Simulation summary

Q: What does RPBE ΔSCF on r2SCAN+rVV10 geometries give for a surface Mo atom (bonded to H, 2 O and 10 Mo; 1.1 Å below the adsorbate-free surface's top heavy atom) beside reacted SiH3(NiPr2) (split into C6H16NSi (on O) and H (on Mo)) on Mo(110), with half a layer of O in threefold hollows (2×1) (coverage 0.89 per nm²) (remark: its lab check passed, but had no case like this; other products may be lower)?
A: The core-level Mo 3d5/2 binding energy (from the Fermi level, calibrated to one measured line) is 228.14 eV and the core-level Mo 3d5/2 binding-energy shift (relative to the substrate's own line) is 0.24 eV.